Simulation summary

Ir2Nb3Hf3 [No. 25] by HISS => atomic volume 18.0 Å^3/atom